Simulation summary

HfSi [P6₃/mmc, hexagonal]
functional: GGA-PBEsol
energy of formation: -0.13 eV per atom
observed: HfSi (Pnma): formation enthalpy = -142 kJ/mol (298 K)

La₃Tl₃S₃Te₂Se [Cm, monoclinic]
functional: r²SCAN
energy of formation: -1.61 eV per atom